At the r²SCAN level, SmAuCd [P-62m] shows a density ρ of 10.90 g cm⁻³, a ΔE vs. competing phases of -43 meV/atom and a total density of states (TDOS) at EF of 0.74 per eV per atom.
At the r²SCAN+rVV10 level, RbK2BiSe3 [P213] shows a density ρ of 4.26 g cm⁻³, a ΔE vs. competing phases of -13 meV/atom and an E_coh per atom of 3.03 eV atom⁻¹.
At the r²SCAN level, Sc4Te4Se [I4/m] shows a density ρ of 5.33 g cm⁻³, a ΔE vs. competing phases of 55 meV/atom, an E_coh per atom of 4.57 eV atom⁻¹ and a total density of states (TDOS) at EF of 0.61 per eV per atom.
According to r²SCAN, Y2Ge2O7 [P21/m] has a density ρ of 4.79 g cm⁻³, a ΔE vs. competing phases of 43 meV/atom and an E_coh per atom of 6.07 eV atom⁻¹.
In experiments on NbSe2 (P-6m2), the density is 6.28 g/cm³ (layered hexagonal). At the r²SCAN+D4 level, NbSe2 [P-6m2] shows a density ρ of 6.11 g cm⁻³, a ΔE vs. competing phases of -50 meV/atom and a total density of states (TDOS) at EF of 0.33 per eV per atom.
In experiments on Rh (Fm-3m), the density is 12.41 g/cm³ (wrought metal) and the cohesive energy is 5.76 eV per atom (heat of sublimation). According to r²SCAN+rVV10, metallic rhodium (Rh) [Fm-3m] (non-spin-polarized) has a density ρ of 12.58 g cm⁻³, an E_coh per atom of 5.82 eV atom⁻¹ and a total density of states (TDOS) at EF of 1.221 per eV per atom.
According to r²SCAN, hexagonal MnNiGa [P63/mmc] has a density ρ of 7.83 g cm⁻³, a ΔE vs. competing phases of -29 meV/atom, an E_coh per atom of 3.94 eV atom⁻¹ and a total density of states (TDOS) at EF of 0.39 per eV per atom.
According to r²SCAN, Zr3InC [Cmcm] has a density ρ of 6.94 g cm⁻³, a ΔE vs. competing phases of -11 meV/atom, an E_coh per atom of 6.09 eV atom⁻¹ and a total density of states (TDOS) at EF of 0.61 per eV per atom.
At the r²SCAN+U level, MnZrO3 [R-3] shows a density ρ of 5.23 g cm⁻³ and a ΔE vs. competing phases of 40 meV/atom.
According to r²SCAN+rVV10, ordered MgSe0.8S0.2 [R-3m] has a density ρ of 3.96 g cm⁻³, a ΔE vs. competing phases of 8 meV/atom and an E_coh per atom of 3.81 eV atom⁻¹.
At the r²SCAN level, KAgIn [Cmcm] shows a density ρ of 4.85 g cm⁻³, a ΔE vs. competing phases of 40 meV/atom, an E_coh per atom of 2.16 eV atom⁻¹ and a total density of states (TDOS) at EF of 0.31 per eV per atom.
Experimentally, NdGaSb2 (tetragonal, I41/amd) has a density of 7.209 g/cm³ (single crystal, calculated from X-ray cell). According to HSE, NdGaSb2 [I-42d] has a density ρ of 7.15 g cm⁻³ and a ΔE vs. competing phases of 65 meV/atom.